cubic Rb3RhH6(110) slab (Fm-3m), 6.1 Å thick by DFT (r2SCAN) -> electron affinity χ 0.90 eV
trigonal MgBe2N2(10-11) slab (P-3m1), 6.8 Å thick by r²SCAN+D3(BJ)-ATM -> electron affinity χ 1.05 eV
rhombohedral In7GaSe8 (R3m), sheet, layer count 1 by HISS (remark: doubtful) -> electron affinity χ 4.08 eV
tetragonal CsTl2NbTe4(100) slab (I-42m), 12.3 Å thick by DFT (PBEsol) -> electron affinity χ 4.03 eV
NaCrSe2 (R3m), (11-20) surface, 7.4 Å film by hybrid DFT (HSE06) -> electron affinity χ 4.01 eV
tetragonal SrGaAlSe4(101) slab (P4/nbm), 12.0 Å thick by DFT (r2SCAN) -> electron affinity χ 3.68 eV
trigonal La2SnI2 (P-3m1), sheet, layer count 1 by DFT (LDA) -> electron affinity χ 4.62 eV
BaSr2RhO5 (Immm), (100) surface, 7.6 Å film by DFT (r2SCAN) -> electron affinity χ 2.84 eV
monoclinic Sb2SeTe2 (P2/m), sheet, 2-layer by r²SCAN+D3(BJ) -> electron affinity χ 4.47 eV
orthorhombic SrSnS2(010) slab (Pmn2_1), 11.8 Å thick by DFT (PBEsol) -> electron affinity χ 2.31 eV
cubic K2NaIrH6(110) slab (Fm-3m), 11.3 Å thick by r²SCAN+SOC -> electron affinity χ 1.78 eV
Rb2AuCuTe2, (100) film, about 8 Å thick (on the ordered crystal's own axes), with Tl for the outermost Rb by PBEsol+SOC -> electron affinity χ 4.57 eV